{"compound": "alpha-aluminium oxide", "space_group": "R-3c", "system": "Os_{Al}, in its lowest form at each charge", "method": "hybrid DFT (HSE06)", "remark": "the supercell may bias an open shell's anisotropy; not checked against measurements", "thermodynamic transition level ε(+1/0) relative to the valence band maximum at a hydrostatic volumetric strain of -1.5% [eV]": 3.517, "thermodynamic transition level ε(+1/0) relative to the valence band maximum at a hydrostatic volumetric strain of +1.5% [eV]": 3.504, "ε(+1/0) − E_VBM at -2% biaxial (001) strain [eV]": 3.459, "ε(+1/0) − E_VBM at +2% biaxial (001) strain [eV]": 3.332, "thermodynamic transition level (+1/0) relative to the valence band maximum, uniaxial stress along [100] giving -1% strain, energetically preferred orientation [eV]": 3.518, "thermodynamic transition level (+1/0) relative to the valence band maximum, uniaxial stress along [100] giving +1% strain, energetically preferred orientation [eV]": 3.487}
{"compound": "amorphous In-Ga-Zn oxide (In:Ga:Zn = 2:3:1)", "system": "Ga atom (bonded to 5 O; to 4 O without the defect; 2.50 Å from the defect) at interstitial H (charge +1; as a hydroxyl; nearest metals Ga at 2.3 Å, Ga at 2.5 Å, Ga at 2.5 Å, Ga at 2.9 Å and Zn at 3.0 Å)", "method": "DFT (r2SCAN)", "remark": "such values missed their lab check; a learned potential made the glass; includes a lasting rearrangement of the glass", "NQCC C_Q for Ga-71 [MHz]": -5.4, "electric-field-gradient (EFG) asymmetry η": 0.86}
{"compound": "the reaction CH3NCH2* → CH3NCH* + H* on Al/Cu-terminated θ-CuAl2(101)", "method": "rev-vdW-DF2", "C–H distance in the transition state, breaking bond [Å]": 1.60, "absolute value of the transition-state imaginary frequency, frozen slab [cm⁻¹]": 883, "q_ads(TS), net Bader charge [e]": -1.32, "ZPE correction to E_a,fwd [eV]": -0.19}
{"compound": "monoclinic hafnium dioxide", "system": "Cu_{i}–Ca_{Hf} complex, charge 0, spin 1/2, about C1 symmetry, nucleus: Hf with 7 O at 2.00 to 2.27 Å, 3.74 Å from the atom with the most spin", "method": "PBEsol on HSE06 geometries", "remark": "hardly checked against measurements for such a metal; the isotropic part lacks core polarization", "¹⁷⁷Hf Fermi contact hyperfine interaction [MHz]": 4.61, "¹⁷⁷Hf anisotropic hyperfine parameter b (A∥ = a + 2b) [MHz]": 1.05}
{"compound": "adsorbate-free (100) surface of Si0.5Ge0.5 with p(2×2)-ordered tilted dimers", "system": "surface Si atom (bonded to 2 Si and Ge, and to C of the adsorbate; 0.6 Å below the adsorbate-free surface's top heavy atom) beside intact adsorbed Ru(EtCp)2, coverage 0.82 per nm²", "method": "PBEsol ΔSCF on r2SCAN+rVV10 geometries", "remark": "its lab check passed, but had no case like this; one random arrangement of the alloy; partly dissociated, with a bond stretched by over 18%", "Si 2p3/2 core ionization energy (relative to the vacuum level of the surface with no adsorbate, calibrated using one experimental peak) [eV]": 104.45, "ΔE_B(Si 2p3/2) relative to the substrate line [eV]": 0.16}
{"compound": "W–N bond cleavage in WO2(OH)-NHWO2OH (a cluster model of the oxidized tungsten nitride surface) by F⁻ in aqueous solution", "system": "3 further explicit waters, etchant at 1 mol/L, a path on which the metal first binds the new group", "method": "ωB97M-V/SMD//B3LYP-D4", "remark": "this method missed its lab check; includes the metal's uptake of water; the metal may hold too few waters; forms with a further bridge, which can be much lower, were left out", "ΔG(separated reactants → reactant complex) at 25 °C [kJ mol⁻¹]": -56.4, "Gibbs free energy of the first transition state (W-F bond formation and H transfer) relative to the separated reactants at 25 °C [kJ mol⁻¹]": -35.3, "Gibbs free energy change from the separated reactants to the bond-intact intermediate bearing a new non-water ligand on the metal center at 25 °C [kJ mol⁻¹]": -90.4, "ΔG(isolated reactants → transition state 2) for cleavage of the W–N bond at 25 °C [kJ mol⁻¹]": -56.4, "Gibbs energy ΔG of the post-reactive complex relative to the reactants at infinite separation (25 °C) [kJ mol⁻¹]": -118.1}
{"compound": "molybdenum (110) (clean starting surface, added sulfur coverage 3.6 nm⁻²)", "system": "recoil ejection of Mo from the surface, kick along the outward normal to the Mo atom, which has 10 Mo-Mo and 1 Mo-S bonds to the surface and lies 1.68 Å below the highest atom, 0.84 nm² cell at 0 K", "method": "r2SCAN molecular dynamics", "remark": "this method missed its lab check on differences between elements' cohesive energies; it probably has to squeeze past another atom; from the kinematics of one elastic head-on hit from behind, so not a sputtering threshold", "minimum He projectile energy E_min for the threshold recoil [eV]": 50.0, "minimum Ne projectile energy E_min for the threshold recoil [eV]": 13.4, "minimum Ar projectile energy E_min for the threshold recoil [eV]": 9.26, "minimum Kr projectile energy E_min for the threshold recoil [eV]": 7.72, "minimum Xe projectile energy E_min for the threshold recoil [eV]": 7.88, "knock-on threshold (incident electron energy) [keV]": 267}
{"compound": "shorted thin-film capacitor of wurtzite-structured ZnO(0001) with C-terminated TaC(111) as top and bottom electrodes", "system": "8 cation planes thick, rock-salt TaC strained to fit the film, abrupt single-domain model", "method": "RPBE on r2SCAN+rVV10 geometries", "remark": "the same calculation in r2SCAN+rVV10 missed its lab check; carriers spilled into the film in r2SCAN+rVV10, so barriers and fields reflect a pinned band edge, not the interface; includes any change in the interface's bonding", "switching-induced shift of the electron injection barrier (P away from minus toward the electrode) [eV]": -1.65}